DFT results

Au3GeSb (C2/m) by DFT-r2SCAN → energy of formation 0.06 eV/atom
tetragonal Mn2NiGa by DFT-r2SCAN → magnetisation 0.14 T, spin polarisation at Fermi level -8 %